Calculated properties

Calculations on Se on F's site in CaF2 [Fm-3m] with HSE06 hybrid DFT yield a nearest-neighbour Se–Ca distance, charge state 0 of 2.64 Å, an off-center displacement of Se (charge state 0) of 0.02 Å, a nearest-neighbour Se–Ca distance, charge state -1 of 2.58 Å and an off-center displacement of Se (charge state -1) of 0.01 Å.